Calculated properties

crystal & space group & case & functional & result \\
\hline
MnAl (manganese aluminum) & No. 221 & - & HSE06 & calculated band gap 0.00 eV \\
Hf2Ta2SSe7 & P3m1 & - & rev-vdW-DF2 & formation energy -1.08 eV per atom \\
Sc3VC2P2 & P-3m1 & - & PET-MAD-S 1.6 (machine-learned potential) & formation energy -0.92 eV per atom \\
Na4ZnP2 & R-3m & - & SOGGA & formation energy -0.29 eV per atom \\
Ga₂PSb & No. 156 & - & r2SCAN & bulk modulus 65 GPa \\
strontium phosphide (SrP₃) & No. 12 & - & LDA & reflectance at 589 nm 38.96 %; refractive index at 589 nm 4.042; extinction coefficient at 589 nm 1.032; refractive index at 193 nm 1.626; extinction coefficient at 193 nm 2.382 \\
IrCo6Ni5 & Cmmm & +3% uniaxial strain along [001] & PET-OMat-S (machine-learned potential) & energy relative to the unstrained cell 5.679 meV/atom; uniaxial stress, positive in tension 5.560 GPa \\
gold indium tin telluride (AuInSnTe₄) & No. 82 & - & HSE06 & calculated smallest direct gap 0.923 eV; hole mass (harmonic mean over directions) 0.181 m_e \\
InGa3Al4N2Sb6 & Cm & - & r2SCAN & volume 26.3 Å³ per atom \\
BaLu2PdO5 & P4/mbm & - & SevenNet-0 (machine-learned potential) & lowest optical phonon at the zone centre (negative if imaginary) 43.73 cm⁻¹ \\
intermetallic Co₄Ga₃Sn & No. 123 & - & LDA & density of states within about 0.2 eV of the Fermi level 0.634 states/eV per atom \\
intermetallic Ir₃Al & No. 140 & +1% biaxial strain in the (001) plane & PBEsol & calculated band gap 0.00 eV \\